Crystal & Space group & System & Method & Remark & Result \\
\hline
Zr-for-Ta substitution in amorphous Ta$_{4}$N & - & arithmetic mean over sites & DFT-r2SCAN & not checked against measurements; a learned potential made the glass & E$_{sub}$ with μ_Zr and μ_Ta set to the bulk elements 0.07 eV \\
CH$_{2}$* → CH* + H* on Al/Cu-terminated θ-CuAl$_{2}$(101) & - & - & RPBE//rev-vdW-DF2 & not checked against measurements & ΔE$_{rxn}$ (species adsorbed separately) 0.43 eV \\
amorphous Ga-Zn oxide (Ga:Zn = 5:1) & - & O atom (bonded to 4 Ga; to 3 Ga without the defect; 3.07 Å from the defect) at an O vacancy (charge 0; the missing O was bonded to 3 Ga and 1 Zn; nearest metals Ga at 1.6 Å, Ga at 1.8 Å, Ga at 2.1 Å, Zn at 2.7 Å and Ga at 3.5 Å) & DFT-r2SCAN & not checked against measurements; a learned potential made the glass; with the core hole its sign may differ & ΔE$_{B}$(O 1s, initial state) with respect to the pristine-film O average -0.34 eV; change in the atom's initial-state O 1s binding energy on introducing the defect 0.00 eV \\
rocksalt (RS) Zn$_{0.67}$Mg$_{0.33}$O supercell with 8.33 substitutional Li atoms per 100 cation sites and 4.17 compensating vacancies per 100 O sites & - & fully relaxed Zn$_{28}$Mg$_{16}$Li$_{4}$O$_{46}$ supercell, one special quasi-random structure & r²SCAN+rVV10 & this method missed its lab check & relative energy with respect to the wurtzite phase -35.4 meV per formula unit \\
aqueous cleavage of the Si-N bond of Si(OPO(OH)2)(OH)2-NHSiH3 (a cluster model of nitride in phosphoric acid) by HO2⁻ (keeping its O-O bond) & - & microsolvated by 3 extra waters, 1 mol/L etchant, associative route & B3LYP-D4/C-PCM & this method missed its lab check; ωB97M-V's Si-N barriers are far below those from measured etch rates & Gibbs free energy increase at 25 °C between the two points that define the ωB97M-V barrier 66.1 kJ mol⁻¹ \\
intermediate of the gas-phase ligand exchange Ni(acac)2 + Al(CH3)2Cl → Ni(acac)Cl + Al(acac)(CH3)2 & - & triplet, with both the old and the new bonds; acac: acetylacetonate & ωB97X-D3(BJ) & - & separation of the aluminum and oxygen atoms between which the reaction forms a bond 1.88 Å; Mayer bond index of the Al-O bond that the reaction creates 0.55 \\
orthorhombic TiSi$_{2}$ (titanium disilicide) & Cmcm & Al$_{i}$ defect & PBEsol on r²SCAN geometries & not checked against measurements; it pushes an atom of Si off its site & heat of solution of Al from bulk aluminum 4.34 eV \\
bare β-Si3N4(0001) & - & band of the antisymmetric deformation of CH3 bonded to two Si (the lower in wavenumber of 2 such; one mode per cell) at the reacting site after the step SiMe3(NMe2) → SiMe3* + NMe2*, 1.5 nm² cell & r²SCAN+rVV10 & not checked against measurements; the product may have lower forms & infrared band strength per cell for out-of-plane polarisation 1.7 km/mol \\
non-crystalline In-Ga oxide of metal composition In:Ga = 2:1 & - & O atom (bonded to 3 In and 1 Ga; 2.93 Å from the defect) at interstitial H (charge +1; as a hydroxyl; nearest metals In at 2.5 Å, In at 2.5 Å, In at 2.8 Å, In at 3.0 Å and In at 3.1 Å) & DFT-r2SCAN & not checked against measurements; a learned potential made the glass; without the cell's charged background, about 0.2 eV higher per unit of positive charge; with the core hole its sign may differ & ΔE$_{B}$(O 1s, initial state) with respect to the pristine-film O average 0.03 eV; change in the atom's initial-state O 1s binding energy on introducing the defect 0.03 eV \\
CH$_{3}$OH(ads) → CH$_{3}$O(ads) + H(ads) on Ru(0001) with 1.3 nm⁻² of preadsorbed 2,4-dimethylpentadienyl & - & 1.59 nm² cell, dmpd: 2,4-dimethylpentadienyl & optB88-vdW//rev-vdW-DF2 & the same calculation in rev-vdW-DF2 missed its lab check on clean surfaces' barriers; the clean surface's cell may differ in width & ΔE$_{TS}$ relative to the clean surface (gas-phase reference for both) -0.15 eV \\
InAs (space group F-43m) doped with 5.6×10²⁰ cm⁻³ Hf occupying 3.12% of the In sublattice & - & neutral dopant repeated periodically, cell clamped at the dopant-free r2SCAN+rVV10 lattice, SO coupling ignored & DFT-r2SCAN & the same calculation in HSE06 missed its lab check; dopant states pin the Fermi level, so the carrier count is an estimate & calculated doping-induced band gap change between the host-like band edges 0.182 eV \\
AlN(0001) surface with spectator H adatoms away from the reaction site & - & reaction GeH4(g) + NH2* → NH(GeH3)* + H2(g) (exchange with a surface group; the two bonds swap partners) at a surface Al atom, H adatoms at 0.75 per surface atom, one of them on an adjacent Al, 1.00 nm² cell & r²SCAN+rVV10 & the surface rearranged as it relaxed & ZPE correction to the activation barrier, relative to the adsorbed state -0.10 eV; zero-point energy correction to the transition-state energy relative to the separated reactants -0.07 eV; ZPE(adsorbed state before reaction) − ZPE(separated reactants) 0.03 eV; ZPE contribution to the overall reaction energy, with reactants and products both at infinite separation -0.17 eV \\
cubic ordered Ga$_{0.25}$Al$_{0.75}$P & P$\bar{4}$3m & Ba$_{Al}$ defect, ordered alloy & DFT-HSE06 & a charge may not be stable; a lower state may be missing; not checked against measurements & (+/2+) level relative to the valence band maximum 0.27 eV; (+/2+) level's depth below the conduction band minimum 2.03 eV \\
CH$_{3}$CH(CH$_{3}$)OH adsorbed on CH$_{2}$CHCHCH$_{2}$-precovered Mo(110) with 1.8 CH$_{2}$CHCHCH$_{2}$ per nm² & - & A = 1.12 nm² & rev-vdW-DF2 & the layer has a lower arrangement that the search missed & total net Bader charge summed over the adsorbate atoms -0.09 e; ΔWF on adsorption -0.69 eV; harmonic ν$_{max}$ of the adsorbate 3252 cm^-1 \\
the reaction HCl* → Cl* + H* on Si-terminated NbSi2(10-12) precovered with 5.2 Cl per nm² & - & 1.53 nm² cell & RPBE//rev-vdW-DF2 & not checked against measurements & ΔE$_{rxn}$ (species adsorbed separately) -1.02 eV \\
fluorinated m-HfO$_{2}$($\bar{1}$11) slab with 18.3 F atoms per nm² of surface & - & surface Hf atom (bonded to 3 O and 4 F, and to S of the adsorbate; 2.1 Å below the adsorbate-free surface's top heavy atom) beside intact adsorbed MeSH, surface coverage 0.76 nm⁻² & r²SCAN ΔSCF on r²SCAN+rVV10 geometries & its lab check passed, but had no case like this; the surface is metastable, as it has a lower form; its calibration, in a metal, may not carry over; a bond of the surface opens; less sure for a transition metal in a compound & binding energy E$_{b}$ of the hafnium 4f7/2 level with respect to the vacuum level of the surface without adsorbates (calibrated to one measured line) 24.67 eV \\
amorphous In-Zn oxide (In:Zn = 1:3) & - & In atom (bonded to 6 O; 3.34 Å from the defect) at an O vacancy with one H 2.1 Å away (charge -1; as H on metal; the missing O was bonded to 2 In and 2 Zn; the metals nearest to the vacant site are Zn at 1.7 Å, In at 2.0 Å, Zn at 2.3 Å, In at 2.6 Å and Zn at 2.6 Å) & DFT-r2SCAN & not checked against measurements; a learned potential made the glass; it may ionize in a larger cell; metals trap two of the electrons, and in HSE06 such forms are almost never as stable as charge +1; without the cell's charged background, about 0.2 eV higher per unit of positive charge; with the core hole its sign may differ & ΔE$_{B}$(In 1s, initial state) with respect to the pristine-film In average -0.25 eV; change in the atom's initial-state In 1s binding energy on introducing the defect -0.01 eV \\
adsorbate-free Cu(111) & - & C atom (bonded to 3 H and N; one of 8 alike) of intact adsorbed Ge(NMe2)4, surface coverage 1.14 nm⁻² & r²SCAN ΔSCF on r²SCAN+rVV10 geometries & not checked against measurements; the hole is probably overscreened in this small cell & core-level C 1s binding-energy shift (relative to C bonded to 3 H and N in gaseous Ge(NMe2)4, after adding the adsorbate-free surface's work function) -0.31 eV; final-state (screening) part of the C 1s shift (relative to C bonded to 3 H and N in gaseous Ge(NMe2)4, after adding the adsorbate-free surface's work function) -2.17 eV \\
V monomer on bare TiN(100) & - & - & transition-state theory on rev-vdW-DF2 with r²SCAN+rVV10's prefactor & the same calculation in r2SCAN+rVV10 missed its lab check on barriers; the program warned about an electronic state & surface-diffusion hop rate per path, lowest-barrier direction, 25 °C 1.7e+06 s⁻¹; surface-diffusion hop rate per path, lowest-barrier direction, 100 °C 2.6e+07 s⁻¹; surface-diffusion hop rate per path, lowest-barrier direction, 250 °C 5.7e+08 s⁻¹; surface-diffusion hop rate per path, lowest-barrier direction, 400 °C 3.2e+09 s⁻¹ \\
freestanding Hf$_{0.5}$Zr$_{0.5}$O$_{2}$ membrane with ($\bar{1}$11) faces and 6 cation layers, derived from the monoclinic P21/c polymorph & - & 2×1 cell with Hf and Zr in alternating planes, unpassivated surfaces, 2 Y replacing Hf and 1 O vacancy per 88-Å² cell, dopants centrally placed & PBEsol on r²SCAN+rVV10 geometries & not checked against measurements & solution energy relative to bixbyite Y$_{2}$O$_{3}$ and monoclinic HfO$_{2}$ 0.697 eV per Y; absolute change in vacuum-level offset upon doping 0.16 eV \\
amorphous phase of In-Ga-Zn-O with 1:2:1 cation stoichiometry & - & O atom (bonded to 1 In, 2 Ga and 1 Zn at 1.87 to 2.25 Å), sample 6, generated by quenching, no defect introduced & HSE06 on r²SCAN geometries & such values missed their lab check; a learned potential made the glass & electric quadrupole coupling constant C_Q of the O-17 nucleus 1.64 MHz \\
Ni(CH2CHCH2)2 adsorbed on Si-terminated NiSi2(111) precovered with 7.8 Cl per nm² & - & 1.15 nm² cell & rev-vdW-DF2 & a rough estimate, and no saddle; the path's top lies elsewhere & ΔE$_{pen}$ of the molecule through the layer, relative to the free gas-phase molecule 1.75 eV \\
aqueous-phase deprotonation reaction [Ru(C$_{2}$H$_{8}$N$_{2}$)(H$_{2}$O)$_{4}$]²⁺ → [Ru(C$_{2}$H$_{8}$N$_{2}$)(OH)(H$_{2}$O)$_{3}$]⁺ + H⁺ & - & ligand, in any protonation state: ethylenediamine & r²SCAN-D4/SMD//B3LYP-D4 with no outer waters and a literature proton hydration energy & the same calculation in ωB97M-V/SMD missed its lab check; the method's mean absolute error on like measurements is 4.0 log units & pKa (25 °C) 10.6 \\
α-aluminum(III) oxide & - & nearest-neighbor Mg$_{Al}$–Y$_{Al}$ pair, charge +1, spin 1, about C1 symmetry, nucleus: O with 4 Al at 1.88 to 2.05 Å, 2.44 Å from the atom with the most spin & DFT-HSE06 & - & isotropic ¹⁷O HFCC -11.7 MHz; ¹⁷O anisotropic HFCC A$_{aniso}$ (A∥ = A$_{iso}$ + 2A_aniso) -14.9 MHz; ¹⁷O quadrupolar coupling constant C$_{Q}$ -1.34 MHz; EFG asymmetry parameter η 0.72; Voronoi spin population of the atom 0.171 electrons; net s-electron spin within the atom's projector augmented-wave sphere 0.004 electrons \\
HfZrO4 & Pc & N on O's site next to N on O's site, polar orthorhombic phase, Hf and Zr in alternate (001) planes, charge +3, spin 1/2, on the O site with 2 Hf and 1 Zr at a mean 2.11 Å and the O site with 2 Hf and 2 Zr at a mean 2.19 Å, about C1 symmetry, nucleus: O with 2 Zr at 1.97 to 2.15 Å and 1 Hf at 2.09 Å, 3.07 Å from the atom with the most spin & DFT-HSE06 & - & oxygen-17 hyperfine interaction tensor eigenvalue closest to zero 1.63 MHz; ¹⁷O principal hyperfine coupling constant (middle by magnitude) 2.18 MHz; ¹⁷O HFC principal value A$_{ii}$ (greatest in magnitude) -9.87 MHz; core-polarization contribution to the ¹⁷O isotropic hyperfine coupling constant 3.27 MHz \\
cubic CdTe (cadmium(II) telluride) & F$\bar{4}$3m & under uniaxial compression along [110], all other stress components relaxed & DFT-r2SCAN & - & compressive true stress σ$_{true}$ at 0.8% compressive strain 0.32 GPa; compressive true stress σ$_{true}$ at 2% compressive strain 0.82 GPa; compressive true stress σ$_{true}$ at 4% compressive strain 1.70 GPa; compressive true stress σ$_{true}$ at 6% compressive strain 2.64 GPa; compressive true stress σ$_{true}$ at 8% compressive strain 3.65 GPa; compressive true stress σ$_{true}$ at 10% compressive strain 4.76 GPa \\
OH-terminated α-cristobalite SiO$_{2}$(101) with 4.9 single Si-OH groups per nm² & - & band of the antisymmetric Si-C stretch of CH3 bonded to Si (mixed with the skeletal bend at Si bonded to two C, Cl and O; rock of CH3 bonded to Si; one mode per cell) at the reacting site after the step O-H* + SiMe3Cl → O-SiMe2Cl* + CH4, simulation cell of 1.6 nm² & rev-vdW-DF2 & not checked against measurements; the product may have lower forms & infrared band strength per cell for out-of-plane polarisation 1.4 km/mol \\
(111)-oriented polar orthorhombic Hf$_{0.5}$Zr$_{0.5}$O$_{2}$ (space group Pca2_1) between short-circuited (0001)-oriented ruthenium electrodes & - & 6 cation planes thick, ordered alloy, hcp Ru strained to fit the film, abrupt single-domain model, polarization counted from cubic fluorite, with Nb in place of the metal of the electrode's first plane at its top interface, at the top electrode & LDA on r²SCAN+rVV10 geometries & the same calculation in r2SCAN+rVV10 missed its lab check; includes any change in the interface's bonding & change in electron Schottky barrier height on polarization reversal (P away from minus toward the electrode) -0.22 eV \\
Si dangling bond with mixed back-bonding (two O, one Si) near SiO$_{2}$-covered Si(001), model 2 & - & 0.9 Å into the amorphous SiO2 from interface 1, total charge 0, reaction: Si-F + H2O → Si-OH + HF & r²SCAN + transition-state theory with a kT/h prefactor & one path at one site in one model; not checked against measurements & base-10 logarithm of the zero-point-corrected forward rate in s⁻¹ at 125 °C -3.6; base-10 logarithm of the zero-point-corrected forward rate in s⁻¹ at 400 °C 3.4 \\
wurtzite gallium mononitride & P6$_{3}$mc & nearest-neighbor Zn$_{Ga}$–Li$_{i}$ pair, charge state 0 & DFT-r2SCAN & such values missed their lab check, which had only other elements & initial-state Ga 2p core-level binding energy shift relative to the pristine crystal, averaged over 2 atoms at 2.7 Å from the defect center (lower value of 2 inequivalent site types at that distance) 0.12 eV; initial-state ΔE$_{B}$(Ga 2p) w.r.t. perfect crystal (avg. of 2 atoms at r = 2.7 Å from defect center, higher-valued of 2 site types at this r) 0.18 eV; Ga 2p initial-state CLS (binding-energy scale, perfect-crystal reference) of one atom at a distance of 3.6 Å from the defect centre 0.23 eV; Ga 2p initial-state CLS (binding-energy scale, perfect-crystal reference) of one atom at a distance of 4.0 Å from the defect centre -0.18 eV; Ga 2p initial-state CLS (binding-energy scale, perfect-crystal reference) of one atom at a distance of 4.1 Å from the defect centre -0.17 eV \\
amorphous Al$_{2}$SiO$_{5}$ with one added Rh atom & - & charge state q = -1, electron chemical potential at midgap, average over the cells' most stable sites & HSE06 on r²SCAN geometries & not checked against measurements; a learned potential made the glass & E$_{sol}$ (ref. free Rh atom) -0.81 eV \\
otherwise clean GaAs(111)A (2×2) & - & reaction H2(g) + CH3* → H* + CH4(g) (exchange with a surface group; the molecule's H atom bonds to the surface group's C atom, and the rest of the molecule stays on the surface) at a surface Ga atom, neighbouring As site occupied by H, cell area 1.66 nm² & r²SCAN+rVV10 & - & d(H–C) at the TS (bond formed) 1.47 Å; d(H–H) at the TS (bond cleaved) 0.99 Å; d(Ga–C) at the TS (bond cleaved) 2.21 Å; lower bound on the imaginary vibrational wavenumber of the transition state 1109 cm^-1 \\